Simulation summary

Calculations on H_i in a-In-Zn-O (In:Zn = 1:2) (model 1 (156 atoms/cell), Fermi level at EC, reservoir ½H2) with r2SCAN (remark: a learned potential made the glass; not checked against measurements) yield a formation energy at the most stable site (charge +1) of -1.31 eV and a formation energy at the most stable site (charge -1, counting only the hydride at -1) of 1.13 eV.

With r2SCAN, we obtain for a-In-Ga-Zn-O (In:Ga:Zn = 3:2:1) containing an H_i defect (model 2 (174 atoms/cell), Fermi level at EC, reservoir ½H2) (remark: a learned potential made the glass; not checked against measurements; includes a lasting rearrangement of the glass) a formation energy at the most stable site (charge -1, as a hydroxyl beside two trapped electrons) of -0.21 eV.

Calculations on low-density a-InGaZnO4 (4.75 g/cm³) with interstitial H (model 3 (168 atoms/cell), Fermi level at EC, reservoir ½H2) with HSE06 (remark: a learned potential made the glass; not checked against measurements; includes a lasting rearrangement of the glass) yield a formation energy at the most stable site (charge -1, as a hydroxyl beside two trapped electrons) of -0.10 eV.

With HISS, we obtain for interstitial H in amorphous In-Ga-Zn oxide (In:Ga:Zn = 1:2:1) (171-atom sample no. 7, Fermi level at the conduction band minimum, against ½H2) (remark: a learned potential made the glass; not checked against measurements) a formation energy at the most stable site (charge +1) of -0.35 eV and a formation energy at the most stable site (charge -1, counting only the hydride at -1) of -0.06 eV.

With HSE06, we obtain for V_O in amorphous Ga-Zn-O (Ga:Zn = 1:2 at. ratio) (model 2 (156 atoms/cell), Fermi level at EC, reservoir ½O2) (remark: a learned potential made the glass; not checked against measurements) a formation energy at the most stable site (charge +2) of 2.70 eV.

With HSE06 (relaxed in HSE06), we obtain for V_O in amorphous Ga-Zn-O (Ga:Zn = 2:1 at. ratio) (model 7 (168 atoms/cell), Fermi level at EC, reservoir ½O2) (remark: a learned potential made the glass; not checked against measurements; corrected for the glass's own relaxation) a formation energy at the most stable site (charge +2) of 3.00 eV.

With r2SCAN, we obtain for oxygen vacancy (V_O) in a-Ga2O3 (model 5 (180 atoms/cell), Fermi level at EC, reservoir ½O2) (remark: a learned potential made the glass; not checked against measurements; corrected for the glass's own relaxation) a formation energy at the most stable site (charge +2) of 2.95 eV and a formation energy at the most stable site (charge 0) of 2.98 eV.

Calculations on an O vacancy in amorphous In-Ga oxide (In:Ga = 3:1) (180-atom sample no. 7, Fermi level at the conduction band minimum, against ½O2) with DD-PBE0 (remark: a learned potential made the glass; not checked against measurements) yield a formation energy at the most stable site (charge +2) of 1.92 eV and a formation energy at the most stable site (charge 0) of 2.43 eV.